Computed values

ScNbCo4 (space group F-43m) (-1% biaxial strain parallel to (110)) was studied in PBEsol+DMFT, where its largest lasting moment of a d shell in the paramagnet equals 0.227 μB, its largest instantaneous moment of a d shell equals 1.769 μB and its mass enhancement of the quasiparticles equals 1.421.

MoAs (space group P-6m2) was studied in DFT (PBEsol), where its density of states within about 0.4 eV of the Fermi level equals 0.462 states/eV per atom and its highest zone-centre vibration of the computed cell equals 302.2 cm⁻¹.

scheelite-type LuVO4 (space group I41/a) ([100]–[001] shear strain: +1.5%) was studied in DFT (PBEsol), where its static permittivity equals 17.

In4GaN2Sb3 (space group R3m) was studied in PET-OMat-S (machine-learned potential), where its shear modulus (Hill average) equals 14.02 GPa, its Young's modulus (Hill average) equals 38.27 GPa, its elastic constant C11 equals 58.14 GPa, its elastic constant C12 equals 35.32 GPa, its elastic constant C13 equals 38.34 GPa and its elastic constant C33 equals 97.36 GPa.

BaHfBi2 (space group R-3m) was studied in SCAN, where its density of states within about 0.2 eV of the Fermi level equals 0.217 states/eV per atom and its mean Fermi velocity equals 5.770 10⁵ m/s.

Zr6Ta3Ir2Rh (space group Cmmm) (+1.5% biaxial strain parallel to (100)) was studied in DFT (PBEsol), where its longest distance from Ta to its first shell of neighbours equals 3.461 Å and its strain normal to the (100) plane equals -1.476 %.

Si4S7O (space group P1) was studied in HISS, where its calculated band gap equals 4.2 eV.

Within hybrid DFT (HSE06), AgInTe2 (space group I-42d) is found to have a calculated smallest direct gap of 0.960 eV. In the lab, it shows a smallest direct gap of 1.12 eV (300 K, absorption).